DFT results

* reduced-density amorphous InGaZnO$_{4}$ (ρ = 5.24 g cm⁻³), O atom (neighbours Ga at 1.80 Å (which has 4 O), Ga at 1.94 Å (5 O), Zn at 1.99 Å (3 O); 3.05 Å from the defect) at interstitial H (charge -1; as H on metal; nearest metals Zn at 1.7 Å, Zn at 1.8 Å, Zn at 3.5 Å, Ga at 3.6 Å and In at 3.7 Å): LAK ΔSCF on r2SCAN geometries (remark: not checked against measurements; a learned potential made the glass; usually not the lowest form at this charge; includes a lasting rearrangement of the glass; without the cell's charged background, about 0.2 eV higher per unit of positive charge) core-level O 1s binding-energy shift (relative to its element's mean in the defect-free film) -0.27 eV
* amorphous SiO$_{2}$ with a monoclinic HfO$_{2}$(001) overlayer, O atom (bonded to 1 H at 0.97 Å and 2 Hf at 2.12 to 2.15 Å; bonded to the added H; 0.6 Å into the monoclinic HfO2 from the interface) at an O vacancy with added 2 H (charge +2; 0.9 Å into the monoclinic HfO2 from the interface) in a stack: HSE06 ΔSCF (remark: atoms' shifts narrowly missed their lab check; one small model of the interface) core-level O 1s binding-energy shift (relative to the mean line inside the monoclinic HfO2 without the defect) 2.43 eV
* α-cristobalite SiO2(101) with 4.9 single silanols per nm², O atom (in CH4AlO; bonded to H and Al; accepting an H bond from O) of the adsorbed product of the step O-AlMe2* + H2O → O-AlMe(OH)* + CH4 (earlier: AlMe3 monomer binds at O-H and loses Me as CH4), coverage 0.61 per nm²: r2SCAN ΔSCF on r2SCAN+rVV10 geometries (remark: not checked against measurements; the product may have lower forms) core-level O 1s binding-energy shift (relative to O bonded to 2 H in gaseous H2O) -2.18 eV, initial-state part of the O 1s shift (relative to O bonded to 2 H in gaseous H2O) -0.22 eV, final-state (screening) part of the O 1s shift (relative to O bonded to 2 H in gaseous H2O) -1.96 eV
* Al$_{2}$O$_{3}$ film on a cation-terminated (001) In$_{0.5}$Ga$_{0.5}$As substrate, O atom (bonded to 4 Al at 1.81 to 1.99 Å; 3.9 Å from the defect's centre; 3.2 Å into the amorphous Al2O3 from the interface) at an O vacancy (charge +2; 5.8 Å into the amorphous Al2O3 from the interface) in a stack: PBEsol ΔSCF on HSE06 geometries (remark: atoms' shifts narrowly missed their lab check; one small model of the interface; the alloy is an ordered stand-in; atoms move off their sites) core-level O 1s binding-energy shift (relative to the mean line inside the amorphous Al2O3 without the defect) 0.72 eV, initial-state part of the O 1s shift (relative to the mean line inside the amorphous Al2O3 without the defect) 0.98 eV, final-state (screening) part of the O 1s shift (relative to the mean line inside the amorphous Al2O3 without the defect) -0.26 eV
* amorphous In-Ga-Zn oxide (In:Ga:Zn = 2:1:2), O atom (neighbours Ga at 1.84 Å (which has 5 O), Zn at 1.91 Å (4 O), In at 2.13 Å (5 O); 2.62 Å from the defect) at interstitial H (charge -1; as H on metal; nearest metals Zn at 1.8 Å, In at 1.9 Å, Zn at 2.4 Å, In at 3.3 Å and Zn at 3.4 Å): HSE06 ΔSCF on r2SCAN geometries (remark: not checked against measurements; a learned potential made the glass; usually not the lowest form at this charge; without the cell's charged background, about 0.2 eV higher per unit of positive charge) core-level O 1s binding-energy shift (relative to its element's mean in the defect-free film) -0.75 eV
* all-amorphous Al$_{2}$O$_{3}$-on-InGaZnO$_{4}$ stack, O atom (bonded to 1 Ga at 1.83 Å, 1 Zn at 2.04 Å and 1 In at 2.09 Å; 4.9 Å into the amorphous InGaZnO4 from the interface) in a stack: HSE06 ΔSCF (remark: atoms' shifts narrowly missed their lab check; one small model of the interface) core-level O 1s binding-energy shift (relative to the mean line inside the amorphous InGaZnO4) -0.45 eV
* amorphous indium gallium zinc oxide with an atomic ratio of In:Ga:Zn = 1:2:1, O atom (of a hydroxyl; neighbours Ga at 2.03 Å (which has 5 O), Ga at 2.05 Å (5 O), Zn at 2.22 Å (5 O); H at 0.981 Å; 0.98 Å from the defect) at interstitial H (charge +1; as a hydroxyl; nearest metals Ga at 2.4 Å, Ga at 2.4 Å, Zn at 2.4 Å, Ga at 2.7 Å and Zn at 2.9 Å): LAK ΔSCF on r2SCAN geometries (remark: a learned potential made the glass; without the cell's charged background, about 0.2 eV higher per unit of positive charge) core-level O 1s binding-energy shift (relative to its element's mean in the defect-free film) 1.10 eV
* amorphous In2O3, O atom (neighbours In at 2.09 Å (which has 5 O), In at 2.12 Å (6 O), In at 2.17 Å (6 O), In at 2.30 Å (5 O); 2.61 Å from the defect) at interstitial H (charge -1; as H on metal; nearest metals In at 1.9 Å, In at 2.0 Å, In at 2.9 Å, In at 3.1 Å and In at 3.1 Å): r2SCAN ΔSCF (remark: not checked against measurements; a learned potential made the glass; usually not the lowest form at this charge; without the cell's charged background, about 0.2 eV higher per unit of positive charge) core-level O 1s binding-energy shift (relative to its element's mean in the defect-free film) 0.09 eV
* amorphous indium gallium zinc oxide with an atomic ratio of In:Ga:Zn = 2:3:1, O atom (of those within 4 Å) whose 1s level changes most at an O vacancy (charge +2): HSE06 ΔSCF on r2SCAN geometries (remark: not checked against measurements; a learned potential made the glass; without the cell's charged background, about 0.2 eV higher per unit of positive charge; some sites include a lasting rearrangement of the glass) core-level O 1s binding-energy shift (relative to its element's mean in the defect-free film, mean over 7 sites) 0.21 eV, core-level O 1s binding-energy shift (relative to its element's mean in the defect-free film, lowest of 7 sites) -0.42 eV, core-level O 1s binding-energy shift (relative to its element's mean in the defect-free film, highest of 7 sites) 0.83 eV
* sapphire (aluminium oxide), Mo replacing Al (Mo$_{Al}$), charge +3, atom: O with 1 Mo at 1.83 Å and 3 Al at 1.94 to 2.15 Å, 1.8 Å from the defect: PBEsol ΔSCF on r2SCAN geometries (remark: such values missed their lab check) core-level O 1s binding-energy shift (relative to the perfect crystal) 2.07 eV
* amorphous In-Ga-Zn oxide (In:Ga:Zn = 5:1:3), O atom (neighbours Ga at 1.84 Å (which has 4 O), Zn at 1.96 Å (4 O), In at 2.01 Å (5 O); 2.9 Å from the defect) at an O vacancy holding one H (charge +1; as H on metal; the missing O was bonded to 2 In and 2 Zn; nearest metals Zn at 1.7 Å, In at 2.5 Å, In at 2.7 Å, Zn at 2.8 Å and Ga at 3.1 Å): r2SCAN ΔSCF (remark: not checked against measurements; a learned potential made the glass; includes a lasting rearrangement of the glass; without the cell's charged background, about 0.2 eV higher per unit of positive charge) core-level O 1s binding-energy shift (relative to its element's mean in the defect-free film) -0.04 eV
* all-amorphous Y$_{2}$O$_{3}$-on-SiO$_{2}$ stack, O atom (bonded to 5 Y at 2.17 to 2.79 Å; 5.0 Å into the amorphous Y2O3 from the interface) in a stack: HSE06 ΔSCF (remark: atoms' shifts narrowly missed their lab check; one small model of the interface) core-level O 1s binding-energy shift (relative to the mean line inside the amorphous Y2O3) 0.28 eV
* Si(100)(2×1) with 0.5 ML NH$_{2}$ and 0.5 ML H paired on each dimer, with NH$_{2}$ confined to one side of the row, O atom (in C2H4O2; bonded to H and C) of reacted acetic acid (inserted into a surface Si-Si bond), 0.85 nm⁻² coverage: HSE06 ΔSCF on r2SCAN+rVV10 geometries (remark: not checked against measurements; other products may be lower) core-level O 1s binding-energy shift (relative to O bonded to H and C in gaseous AcOH) -3.29 eV
* monoclinic hafnium dioxide (P2$_{1}$/c), P replacing Hf (P$_{Hf}$), charge +1, atom: O with 1 P at 1.54 Å and 2 Hf at 2.59 to 2.71 Å, 1.5 Å from the defect: r2SCAN ΔSCF (remark: such values missed their lab check) core-level O 1s binding-energy shift (relative to the same site in the perfect crystal) 1.31 eV, core-level O 1s binding-energy shift (relative to the mean over O's sites in the perfect crystal) 1.55 eV, initial-state part of the O 1s shift (relative to the same site in the perfect crystal) 0.84 eV, final-state (screening) part of the O 1s shift (relative to the same site in the perfect crystal) 0.47 eV
* SiO$_{2}$/Si(001) interface, O atom (bonded to 2 Si at 1.62 to 1.66 Å with an angle of 156°; 2.5 Å from the defect's centre; 0.3 Å into the amorphous SiO2 from the interface) at an O vacancy (charge 0; 0.5 Å into the amorphous SiO2 from the interface) in a stack: PBEsol ΔSCF on HSE06 geometries (remark: atoms' shifts narrowly missed their lab check; one small model of the interface) core-level O 1s binding-energy shift (relative to the same atom without the defect) -0.22 eV, initial-state part of the O 1s shift (relative to the same atom without the defect) 0.07 eV, final-state (screening) part of the O 1s shift (relative to the same atom without the defect) -0.29 eV
* Si$_{0.75}$Ge$_{0.25}$(001)/SiO$_{2}$ heterostructure with the Si$_{0.75}$Ge$_{0.25}$ epitaxially strained to Si, O atom (bonded to 1 Si at 1.53 Å; 0.0 Å from the defect's centre; 5.4 Å into the amorphous SiO2 from the interface) at an O dangling bond (backed by one Si) (charge -1; 5.5 Å into the amorphous SiO2 from the interface) in a stack: PBEsol ΔSCF on HSE06 geometries (remark: atoms' shifts narrowly missed their lab check; one small model of the interface; the alloy is an ordered stand-in) core-level O 1s binding-energy shift (relative to the mean line inside the amorphous SiO2 without the defect) -5.19 eV, initial-state part of the O 1s shift (relative to the mean line inside the amorphous SiO2 without the defect) -4.64 eV, final-state (screening) part of the O 1s shift (relative to the mean line inside the amorphous SiO2 without the defect) -0.55 eV
* (001) silicon with ZrO$_{2}$ over an interlayer of SiO$_{2}$, O atom (bonded to 4 Zr at 2.12 to 2.35 Å; 4.0 Å into the amorphous ZrO2 from the SiO2/ZrO2 interface nearest the channel's upper face) in a stack: HSE06 ΔSCF (remark: atoms' shifts narrowly missed their lab check; one small model of the interface; includes this model's interface dipole) core-level O 1s binding-energy shift (relative to the mean line inside the amorphous SiO2 on the channel's upper face) -1.56 eV
* amorphous indium gallium zinc oxide with an atomic ratio of In:Ga:Zn = 3:1:1, random atom, defects: none: LAK ΔSCF on r2SCAN geometries (remark: not checked against measurements; a learned potential made the glass) core-level O 1s binding-energy shift (relative to its element's mean in the defect-free film, mean over 32 sites) 0.01 eV, core-level O 1s binding-energy shift (relative to its element's mean in the defect-free film, lowest of 32 sites) -0.73 eV, core-level O 1s binding-energy shift (relative to its element's mean in the defect-free film, highest of 32 sites) 0.95 eV, scatter (1σ) of the core-level O 1s binding-energy shift (over 32 sites) 0.40 eV, core-level O 1s binding-energy shift (relative to its element's mean in the defect-free film, mean over the 8 sites where it's bonded to 2 In and 1 Ga) -0.02 eV, core-level O 1s binding-energy shift (relative to its element's mean in the defect-free film, mean over the 3 sites where it's bonded to 2 In, 1 Ga and 1 Zn) 0.26 eV
* all-amorphous Al$_{2}$O$_{3}$-on-InGaZn$_{4}$O$_{7}$ stack, O atom (bonded to 3 Al at 1.77 to 1.94 Å; 4.7 Å from the defect's centre; 3.6 Å into the amorphous Al2O3 from the interface) at an O vacancy with added 2 H (charge +4; 0.1 Å into the amorphous InGaZn4O7 from the interface) in a stack: r2SCAN ΔSCF on HSE06 geometries (remark: atoms' shifts narrowly missed their lab check; one small model of the interface; includes a wider rearrangement of the stack; the passivant doesn't stay bonded at the defect; includes this model's interface dipole) core-level O 1s binding-energy shift (relative to the mean line inside the amorphous InGaZn4O7 without the defect) 1.39 eV